DFT results

Calculations on Ca2MgPd3As4 (P-4m2) with r²SCAN yield an average DOS within approximately ±0.4 eV of the Fermi level of 0.348 states/eV per atom.

Calculations on MnAuAg (I4mm) with HSEsol yield an average DOS within approximately ±0.2 eV of the Fermi level of 0.322 states/eV per atom, a spin polarization P close to the Fermi level of -23.59 % and a largest on-site spin moment of 4.407 Bohr magnetons.